First-principles data

Within the RPA on formation and cohesion (on r2SCAN's orbitals), Zr₂PdGa₃ (space group Cm) is found to have a RPA cohesive energy of 4.65 eV per atom.
Within the RPA on formation and cohesion (on r2SCAN's orbitals), ZrTi₂O (space group Cmmm) is found to have a RPA cohesive energy of 5.90 eV per atom.
Within the RPA on formation and cohesion (on r2SCAN's orbitals), Zr₃SnO₈ (space group P4̄3m) is found to have a RPA cohesive energy of 6.62 eV per atom.